Computed values

compound; symmetry; case; functional; remark; highest zone-center phonon frequency [cm⁻¹]
Al2 As1 In4 P1 Sb4; C2; at a pressure of 2 GPa; DFT (PBEsol); without LO-TO splitting; 360